- HfIn₂, (001)-oriented film, approximately 13 Å thick, with Ga on the outermost In sites: N12 density of states within about 0.2 eV of the Fermi level 0.434 states/eV per atom
- Sc₃Ru₂Ga (P4/mmm, No. 123): N12 density of states within about 0.2 eV of the Fermi level 0.519 states/eV per atom
- LaFeSi₂ (Cmcm, No. 63), (100) facet, thickness t = 4.1 Å: optB88-vdW density of states within about 0.2 eV of the Fermi level 0.766 states/eV per atom
- Sc₅Pt₄Sn (P4/mmm, No. 123): r²SCAN density of states within about 0.2 eV of the Fermi level 0.565 states/eV per atom
- V₃Mo₂ (R3̄m, No. 166), (112̄0) facet, thickness t = 6.3 Å: HSE density of states within about 0.2 eV of the Fermi level 0.957 states/eV per atom
- PtNb₂S₄Se₂ (C2/m, No. 12): r²SCAN+D3(BJ) density of states within about 0.2 eV of the Fermi level 0.169 states/eV per atom
- CaYPt₂ (Fm3̄m, No. 225), (110) facet, thickness t = 4.9 Å: optB88-vdW (remark: doubtful) density of states within about 0.2 eV of the Fermi level 0.624 states/eV per atom
- HgSnBi₂ (R3̄m, No. 166), (112̄0) facet, thickness t = 6.6 Å: HSE12 (remark: doubtful) density of states within about 0.2 eV of the Fermi level 0.313 states/eV per atom
- TiNiSi₂ (P4/nmm, No. 129): HSE density of states within about 0.2 eV of the Fermi level 0.483 states/eV per atom
- LaPd₂Sn₂ (C2/m, No. 12), (010) facet, thickness t = 3.4 Å: HSE density of states within about 0.2 eV of the Fermi level 0.691 states/eV per atom
- Y₄ScS₄ (I4/m, No. 87): TASK density of states within about 0.2 eV of the Fermi level 0.582 states/eV per atom
- CaHg, (110)-oriented film, approximately 10 Å thick, with Mg on the outermost Hg sites: GGA-PBEsol density of states within about 0.2 eV of the Fermi level 0.811 states/eV per atom